compound & space group & system & functional & result \\
\hline
V$_3$Nb$_3$Ge$_2$Si & P$\bar{6}$2m & antiferromagnetic order between adjacent (0001) planes & r²SCAN & net magnetic moment μ 0.00 μB/atom \\
gamma''-NbNi$_3$ & I4/mmm & -1% strain applied along the [001] axis & r²SCAN & average Poisson strain 0.350 % \\
Sr2Bi2Se7 & Imma & - & SevenNet-0 (machine-learned potential) & K$_0$ 36 GPa \\
TaMo$_3$ & Immm & +2% [001] uniaxial strain, lateral dimensions fixed & r²SCAN & calculated bandgap 0.00 eV \\
C$_{24}$H$_{15}$NF$_6$O$_8$S$_8$ & P$\bar{1}$ & - & DFT-LDA & V/N 9.7 Å³/atom \\
Cs$_2$MgGeS$_4$ & I$\bar{4}$2m & - & BLYP+D3 & V/N 31.0 Å³/atom \\
NiGeOS & P4/nmm & - & DFT-LDA & calculated bandgap 0.00 eV \\
Sc$_4$Po$_3$Te & Pm$\bar{3}$m & - & PET-MAD-S 1.6 (machine-learned potential) & arithmetic mean of the Voigt and Reuss shear moduli 23.00 GPa; Young's modulus (Voigt–Reuss–Hill average) 60.96 GPa; elastic tensor component C$_{11}$ 139.8 GPa; elastic tensor component C$_{12}$ 17.31 GPa; elastic tensor component C$_{44}$ 10.24 GPa; polycrystalline Poisson's ratio ν (Hill average) 0.325 \\